With r2SCAN+rVV10 shifted to the HSE06 gap, we obtain for the rubidium potassium lithium telluride Rb2KLiTe2 [Ibam] a refractive index at 589 nm for light polarized along a of 2.17, a RI at 589 nm (along b) of 2.15 and a real part of the refractive index for E ∥ c at 589 nm of 2.13.
Calculations on the barium plutonium oxide Ba2Pu3O8 [C2/m] with r2SCAN shifted to the HSE06 gap yield a refractive index n at 589 nm for polarisation normal to (100) of 1.88, a real part of the refractive index for E ∥ c at 589 nm of 2.24 and a RI at 589 nm (along b) of 2.24.
With r2SCAN shifted to the HSE06 gap, we obtain for K3Tl(SeO4)2 [P-3m1] an ordinary-ray index of refraction at a wavelength of 589 nm of 1.73 and a real part of the refractive index for E ∥ c at 589 nm of 1.77.
Calculations on Fr2HgTe2 [C2/m] with r2SCAN+rVV10 shifted to the HSE06 gap yield a RI at 589 nm (along b) of 2.17, a refractive index n for 589 nm light polarised at 29° to the c axis of 2.26 and a refractive index for 589 nm light polarised at an angle of 45° to the a-axis of 2.91.
With r2SCAN+rVV10 shifted to the HSE06 gap, we obtain for the potassium silver technetium chloride KAgTcCl6 [P-31c] an ordinary-ray index of refraction at a wavelength of 589 nm of 2.08 and a real part of the refractive index for E ∥ c at 589 nm of 1.93.
Calculations on K2PrBr5 [Pnma] with r2SCAN+rVV10 shifted to the HSE06 gap yield a refractive index at 589 nm for light polarized along a of 1.87, a RI at 589 nm (along b) of 1.88 and a real part of the refractive index for E ∥ c at 589 nm of 1.89.
Calculations on Na6PoO6 [R-3] with r2SCAN shifted to the HSE06 gap yield an ordinary-ray index of refraction at a wavelength of 589 nm of 1.83 and a real part of the refractive index for E ∥ c at 589 nm of 1.88.
With r2SCAN+rVV10 shifted to the HSE06 gap, we obtain for Sb2Te3 [P-3m1] an ordinary-ray index of refraction at a wavelength of 589 nm of 4.73 and a real part of the refractive index for E ∥ c at 589 nm of 7.51. When Sb2Te3 (trigonal, R-3m) is measured, the refractive index is 9.